Calculated properties

According to MS0, a (11-20)-oriented Ag6Al surface in #148 (3.8 Å slab) (remark: doubtful: it includes the strain energy of another functional's geometry) has a surface energy per unit area of 1.08 J m⁻².

At the PBEsol level, the (010) surface of Cu7Zn2Ga2 in Imm2 (16.2 Å film) shows a surface energy per unit area of 1.41 J m⁻².

At the vdW-DF2 level, AgAuCu2F12 in #5 (remark: doubtful: it includes the strain energy of another functional's geometry) shows a mixing energy relative to AgCuF6 and AuCuF6 in the P312 structure of -14.61 meV per atom.

According to PET-OMat-S (machine-learned potential), a neutral platinum vacancy (site 3 of 5) in GaPt12Y3 in #123 (32-site supercell, all Δμ = 0 relative to the elemental phases) has a formation enthalpy of 1.67 eV.

At the r2SCAN level, CdHg4Se2Te3 in #8 shows a V/N of 33.1 Å3/atom.

According to PET-OMAD-S (machine-learned potential), a tin dopant on an aluminum site (site 2 of 2) in Al2As5BGa2 in #160 (sublattice concentration 1/8) has a ΔE_sub of 1.15 eV.

At the r2SCAN level, Cs4PtO4 in I4/m shows an electronic DOS in a window of about ±0.4 eV centered on the Fermi energy of 0.737 states/eV per atom.

According to MACE-MPA-0 (machine-learned potential), orthorhombic platinum silicide has a Voigt–Reuss–Hill shear modulus of 66.10 GPa, a Young's modulus E in the Hill approximation of 178.0 GPa, a Voigt-Reuss-Hill Poisson ratio ν_VRH of 0.346, a speed of sound (longitudinal, polycrystalline) of 4.799 km/s, a S-wave velocity of the polycrystalline material of 2.327 km/s and a ΘD (elastic) of 314.4 K.

According to HSE06, a neutral boron interstitial defect in Ag6SnZn6 in #12 (26-site supercell, all Δμ = 0 relative to the elemental phases) (remark: doubtful: it includes the strain energy of another functional's geometry) has a formation enthalpy of 2.34 eV.

According to LDA+U, PuBr3 in Cmcm has a theoretical band-gap energy of 1.59 eV.

According to HSEsol, a (001)-oriented InPd8Sn2 surface in #71 (18.2 Å slab) has a theoretical band-gap energy of 0.00 eV.

At the r2SCAN+rVV10 level, a neutral nitrogen interstitial defect in Ag2Cu7 in #12 (27-atom simulation cell) shows an electronic DOS in a window of about ±0.4 eV centered on the Fermi energy of 0.276 states/eV per atom.

At the GFN1-xTB (tight binding) level, C3NTi3V in #8 shows a V/N of 9.1 Å3/atom.

At the HSE06 level, the (100) surface of Mg2LaPt2 in I4/mmm (8.1 Å film) (remark: doubtful) shows an electronic DOS in a window of about ±0.2 eV centered on the Fermi energy of 0.374 states/eV per atom.

At the PET-OMat-S (machine-learned potential) level, CsCuS in #63 shows a wavenumber of the lowest-lying optical phonon at the Brillouin zone centre (negative if imaginary) of 37.60 cm⁻¹.

According to r2SCAN, substitutional platinum in body-centered cubic vanadium (with 12.5% platinum) has a lattice parameter a of 2.988 Å, an average of the 8 shortest interatomic distances from the doping site of 2.588 Å and an atomic volume change ΔΩ/Ω0 of 0.504 %.